DFT results

Sn on In's site with added H near the interface of amorphous HfO2 on amorphous In2O3, 6.6 Å into the amorphous In2O3 from interface 1
functional: HSE06
remark: one site in one model; not checked against measurements
E_bind (> 0 if bound) relative to interstitial H 4.9 Å into amorphous In₂O₃, EF at VBM (a-In₂O₃): 0.11 eV
binding energy (positive if bound) relative to interstitial H 4.9 Å into the amorphous In₂O₃, Fermi level at mid-gap of amorphous In₂O₃: 0.11 eV
binding energy (positive if bound) relative to interstitial H 4.9 Å into the amorphous In₂O₃, Fermi level at the CBM of amorphous In₂O₃: 0.11 eV